1. Bi₃Ba₄ (#220): r²SCAN magnetic moment per atom 0.00 Bohr magnetons per atom
2. koutekite (Cu₅As₂), (121) face: r²SCAN work function φ 4.60 eV